| Compound | Symmetry | Case | Theory | Remark | Result |
|---|---|---|---|---|---|
| CsRbSnCl6 | F-43m | - | GGA-PBE | - | G_VRH 4.75 GPa; Young's modulus E in the Hill approximation 12.18 GPa; elastic stiffness coefficient c11 14.28 GPa; elastic stiffness coefficient c12 6.82 GPa; elastic stiffness coefficient c44 5.59 GPa |
| MgZnAsF | P-6m2 | - | revTPSS | doubtful: so small a gap may close between the k-points | theoretical E_gap 0.10 eV |
| ScSi2VO8 | I-4m2 | - | SevenNet-l3i5 (machine-learned potential) | - | lowest q = 0 optical phonon frequency ν_opt (minus sign if imaginary) -137.7 cm^-1 |
| ordered Ge0.5Si0.5O2 | P-42_1m | uniaxial strain ∥ [001]: +1.5% | GGA-PBEsol | - | ε(0) 12.4 |